Simulation summary

Ir₃Si₂ [C2/m, no. 12] was studied in HSE06, where its electronic density of states near the Fermi level (within about 0.4 eV) equals 0.167 states/eV per atom.
Within r2SCAN, Ni5PdB6 [Cm] is found to have an electronic density of states near the Fermi level (within about 0.4 eV) of 0.275 states/eV per atom.